Computed values

wurtzite Al0.75Sc0.25N co-doped with 4.17% C and 4.17% O on the anion sublattice, stress-free, one quasi-random Al36Sc12C2N44O2 cell, uniform polarization reversal through the layered hexagonal structure
functional: r2SCAN+rVV10
remark: this method missed its lab check; real films switch at far lower fields
intrinsic coercive field from the path's steepest slope (forward): 15.3 MV/cm
intrinsic coercive field from the path's steepest slope (backward): 15.6 MV/cm

indium zinc oxide (amorphous, 1 In per 2 Zn), O atom (bonded to 2 In and 2 Zn; 3.92 Å from the defect) at an O vacancy holding two H (charge +2; as one H on metal and a hydroxyl; the missing O was bonded to 2 In and 2 Zn; nearest metals Zn at 1.9 Å, In at 2.4 Å, Zn at 2.7 Å, In at 2.7 Å and Zn at 3.1 Å)
functional: HSE06 on r2SCAN geometries
remark: such values missed their lab check; a learned potential made the glass
quadrupole coupling C_Q of ¹⁷O: 1.09 MHz

P42/nmc-phase HfO2 whose cation sites are 6.25% La and whose O sites are 1.56% vacant, the vacancies compensating the dopant, clamped to the polar phase's (111) plane at +3% biaxial strain, in its own lowest orientation, one quasi-random Hf30La2O63 cell
functional: r2SCAN+rVV10
remark: not checked against measurements; the tetragonal cell is distorted, and is tetragonal only on average
mean optical permittivity: 4.63

Sn substituting for Al at the Σ3 (112)[1-10] symmetric tilt grain boundary in RhAl with the CsCl structure, one solute atom per 0.87 nm²
functional: RPBE
remark: not checked against measurements
Rice-Wang change in the work of separation per solute atom (negative if embrittling) (solute at its most stable site on either fracture surface): -1.39 eV

InP (F-43m) with Sc on 6.25% of the In sites (1.2×10²¹ cm⁻³), periodic array of neutral dopants, at the undoped r2SCAN+rVV10 lattice, no spin-orbit coupling
functional: HSE06 on r2SCAN geometries
remark: not checked against measurements
mean energy of the lowest Sc d level in the conduction band (above the valence band edge): 2.82 eV
bottom of the lowest Sc d level in the conduction band (above the valence band edge): 2.52 eV
top of the lowest Sc d level in the conduction band (above the valence band edge): 3.05 eV
filling of the lowest Sc d level in the conduction band: 0.0 %
share on Sc of the lowest Sc d level in the conduction band: 48 %

alpha-cristobalite SiO2 (101) surface carrying 4.9 × 10¹⁴ single silanols/cm², band of the antisymmetric Hf-Cl stretch of Cl bonded to Hf (mixed with the skeletal bend at Hf bonded to two Cl and three O; 2 modes per cell) at the reacting site after the step O-HfCl3* + iPrOH → O-HfCl2(OiPr)* + HCl (earlier: HfCl4 binds at O-H and loses Cl as HCl), 1.6 nm² cell
functional: GGA-PBEsol
remark: another conformer than in r2SCAN+rVV10; the product may have lower forms
mean length of the stretching bonds: 2.396 Å

Ga/La co-doped rocksalt AlN with 8.33% Ga and 8.33% La on the cation sites, stress-free, one quasi-random Al40Ga4La4N48 cell
functional: r2SCAN+rVV10
remark: this method missed its lab check
energy relative to the wurtzite phase: 505.9 meV per formula unit

zircon (ZrSiO4), La on the Zr site, net spin 1 μB at charge 0 and 0 μB at charge -1
functional: HSE06 hybrid DFT
remark: depends on the cell's size
mass-weighted displacement ΔQ between the charge states (0/-1): 3.21 amu^½ Å
largest displacement of an atom between the charge states (0/-1): 0.44 Å

amorphous In-Ga-Zn oxide (In:Ga:Zn = 1:1:2), O atom (of a hydroxyl; neighbours Zn at 1.99 Å (which has 4 O), Zn at 2.14 Å (5 O), In at 2.26 Å (5 O); H at 0.989 Å; 0.99 Å from the defect) at interstitial H (charge -1; as a hydroxyl; nearest metals Zn at 2.5 Å, Zn at 2.6 Å, Zn at 2.6 Å, Zn at 2.6 Å and In at 2.7 Å)
functional: HSE06 on r2SCAN geometries
remark: such values missed their lab check; a learned potential made the glass; it may ionize in a larger cell; metals trap two of the electrons, and in HSE06 such forms are almost never as stable as charge +1; includes a lasting rearrangement of the glass
quadrupole coupling C_Q of ¹⁷O: -4.34 MHz
field-gradient asymmetry η: 0.68

initially bare cubic TaN(100), then modified (added F: 2.6 per nm²), recoil ejection of F from the surface, kick along the outward normal to the F atom, which has 1 F-Ta bond to the surface and is outermost, 0.77 nm² cell at 0 K, one trajectory after a recoil of 6.326 eV
functional: r2SCAN molecular dynamics
remark: the fragment may still share charge with the slab where its flight was stopped
force pulling the F back (at 6.99 fs): 3.31 eV/Å
force pulling the F back (at 15.15 fs): 2.40 eV/Å
force pulling the F back (at 23.18 fs): 1.63 eV/Å
force pulling the F back (at 34.36 fs): 0.74 eV/Å
force pulling the F back (at 46.91 fs): 0.51 eV/Å

baddeleyite (zirconia), Ta-vacancy pair (Ta(Zr)–V(O)), in its lowest form at each charge
functional: HSE06 hybrid DFT
remark: the supercell may bias an open shell's anisotropy; its two charges lie on unlike sites or axes; not checked against measurements
transition level above the valence band top at a hydrostatic volume change of -1.5% (+1/0): 4.415 eV
transition level above the valence band top at a hydrostatic volume change of +1.5% (+1/0): 4.410 eV
transition level above the valence band top at -2% biaxial strain in the (001) plane (+1/0): 4.538 eV
transition level above the valence band top at +2% biaxial strain in the (001) plane (+1/0): 4.332 eV
transition level above the valence band top at -1% strain under uniaxial stress along [100] (+1/0): 4.431 eV
transition level above the valence band top at +1% strain under uniaxial stress along [100] (+1/0): 4.375 eV

gas-phase ion-pair formation e⁻ + SbMe2Ph → SbMe2⁺ + Ph⁻ + e⁻
functional: ωB97M-V//ωB97X-D3(BJ)
remark: not checked against measurements
thermochemical threshold energy at 0 K: 9.32 eV

[Cr(CH3N5)2(OH)2(H2O)2]+ in water, octahedral, quartet, ligand bound by 2 ring N, protonated at ring N ×2; ligand, in any protonation state: 5-aminotetrazolate
functional: B3LYP-D4/C-PCM with 12 explicit outer waters
mean bond length from Cr to the ligand's ring N: 2.103 Å
mean bond length from Cr to hydroxide: 1.927 Å
mean bond length from Cr to water: 2.026 Å
number of hydrogen bonds donated to the outer waters: 6
number of hydrogen bonds accepted from the outer waters: 4

SiH3CH3* dissociating to SiH2CH3* + H* on Ni/Si-terminated NiSi(111) at 0.6 iPr-dad/nm², 1.54 nm² cell, iPr-dad: 1,4-diisopropyl-1,4-diazabutadiene
functional: rev-vdW-DF2
remark: this method missed its lab check on clean surfaces' barriers; an adsorbed state may be short-lived; the saddle is mainly another motion than the bond's breaking
activation barrier from the adsorbed reactant: 0.22 eV

gallium zinc oxide (amorphous, 2 Ga per 1 Zn), Zn atom (bonded to 4 O; to 5 O without the defect; 2.11 Å from the defect) at an O vacancy (charge +2; the missing O was bonded to 2 Ga and 1 Zn; nearest metals Ga at 2.1 Å, Zn at 2.1 Å, Ga at 2.5 Å, Zn at 2.8 Å and Ga at 3.1 Å)
functional: r2SCAN meta-GGA
remark: not checked against measurements; a learned potential made the glass; includes a lasting rearrangement of the glass; without the cell's charged background, about 0.2 eV higher per unit of positive charge; with the core hole its sign may differ
initial-state Zn 1s binding-energy shift (relative to its element's mean in the defect-free film): 0.45 eV
initial-state Zn 1s binding-energy shift (relative to the same atom without the defect): 0.26 eV

adsorbed Al(CH3)Cl2 splitting into adsorbed AlCl2 and CH3 on the η2-CuAl(001) slab (Al/Cu-terminated, axes b < c < a)
functional: optB88-vdW//rev-vdW-DF2
remark: this method puts whole depositions too far uphill
reaction energy (each species adsorbed separately): 0.28 eV

SiH4 on I/Mo(110) at an I precoverage of 6.2 atoms/nm², 1.12 nm² cell
functional: r2SCAN+rVV10//rev-vdW-DF2
remark: the same calculation in rev-vdW-DF2 missed its lab check on clean surfaces; the layer rearranges into a higher form than its reference, and a lower one may exist; it may split as it lands; an adsorbed state may be short-lived
change in adsorption energy from the clean surface (positive if weaker): 2.29 eV

a bilayer of BiTeI (Te-Bi-I from the bottom) on BiTeI (I-Bi-Te from the bottom) sliding from AcB CaB to AcB AbC stacking, sites lettered from the bottom, anions in capitals
functional: rev-vdW-DF2
remark: not checked against measurements; sensitive to the choice of valence shells
energy of a shear domain wall (Frenkel-Kontorova model): 0.585 eV/nm
energy of a tensile domain wall (Frenkel-Kontorova model): 0.974 eV/nm
width of a tensile domain wall (Frenkel-Kontorova model): 3.90 nm

ordered Hf0.5Zr0.5O2 [P21], Au on the Hf site, an ordered alloy
functional: HSE06 hybrid DFT
remark: spin-orbit coupling matters here, and is left out; less sure for a partly filled d or f shell; the host's gap may be too narrow
transition level above valence band (-1/-2): 2.98 eV
transition level below conduction band (-1/-2): 2.76 eV
transition level above valence band (-2/-3): 3.35 eV
transition level below conduction band (-2/-3): 2.38 eV

OH⁻-mediated Si–N bond breaking in the SiF3-NHSiH3 cluster model of silicon nitride in water, 6 further explicit waters, etchant at 1 mol/L, associative path
functional: ωB97M-V/C-PCM//B3LYP-D4
remark: this method missed its lab check; ωB97M-V's Si-N barriers are far below those from measured etch rates
Gibbs energy barrier at 25 °C (largest rise from the reactants or any minimum reached first): 62.4 kJ/mol
log10 of the Eyring rate per bond in s⁻¹ (25 °C, 1 mol/L of etchant): 1.9

tetragonal PbTiO3 [P4mm], Ce on Pb's site, with the pure elements as reservoirs
functional: rev-vdW-DF2 with HSE06 band edges
remark: not checked against measurements
formation energy with Fermi level in mid gap: -5.29 eV
most stable charge with Fermi level in mid gap: 1 e

zircon-type hafnium silicate, Sb on the Hf site, charge 0, spin 1/2, about D2d symmetry, nucleus: Si with 4 O at 1.62 to 1.63 Å, 3.63 Å from the atom with the most spin, mean of 4 alike
functional: DD-PBE0 on HSE06 geometries
remark: this charge is never the stable one; the isotropic part lacks core polarization
isotropic ²⁹Si hyperfine coupling a: -13.5 MHz
axial ²⁹Si hyperfine coupling b (A∥ = a + 2b): -1.65 MHz

2H-WSe2:Fe (P63/mmc, [Fe] = 6.7×10²⁰ cm⁻³, 4.17% of W sites), bulk layered crystal, periodic array of neutral dopants, at the undoped r2SCAN+rVV10 lattice, site symmetry -6m2, no spin-orbit coupling
functional: LAK on r2SCAN+rVV10 geometries
remark: not checked against measurements; another form is close in energy, and other methods may prefer it; one dopant per cell can't show mixed charge states
number of free carriers per dopant in the host's bands: 0.00

beta-gallium oxide [C2/m], Al-vacancy pair (Al(Ga)–V(O)), on the Ga site with 6 O neighbours at a mean 2.00 Å and the O site with 4 Ga neighbours at a mean 2.01 Å, net spin 0 μB at charge +2 and 1 μB at charge +1, in a metastable form at charge +1
functional: r2SCAN meta-GGA
remark: one charge is never the lowest (negative U); it has rearranged away from the named sites; the pair isn't bound at some charges; the host also self-traps holes; such values missed their lab check
emission width at 0 K (hole capture at charge +1): 0.51 eV